Simulation summary

When ScHf2Ir2PtSnBiTe in Imm2, No. 44 is calculated with r2SCAN meta-GGA, the bulk modulus is 140 GPa.